## Ta3NbSi4C8 in #119, neutral vacancy on the Ta sublattice (VTa) (site 2 of 2), 32-atom supercell
GGA-PBEsol results
density of states within about 0.4 eV of the Fermi level: 0.348 states/eV per atom

## Ga4Al2N5P in #156
r²SCAN results
density of states within about 0.4 eV of the Fermi level: 0.038 states/eV per atom

## IrPt3Ge2Si2 in #6
r²SCAN results
density of states within about 0.4 eV of the Fermi level: 0.244 states/eV per atom

## niobium oxide (NbO2), free-standing 2D crystal, with +1% equibiaxial strain applied in the sheet plane
GGA-PBE results
remark: doubtful
density of states within about 0.4 eV of the Fermi level: 0.596 states/eV per atom

## rock-salt HfN
r²SCAN results
density of states within about 0.4 eV of the Fermi level: 0.305 states/eV per atom

## FeB-type TiSi in #62, neutral vacancy on the Ti sublattice (VTi), 32-atom supercell
r²SCAN results
density of states within about 0.4 eV of the Fermi level: 0.461 states/eV per atom

## TiNbCN in R3m
GGA-PBE results
density of states within about 0.4 eV of the Fermi level: 0.351 states/eV per atom

## CSi7 in Amm2, P substituting for C, 1 in 4
GGA-PBEsol results
density of states within about 0.4 eV of the Fermi level: 0.129 states/eV per atom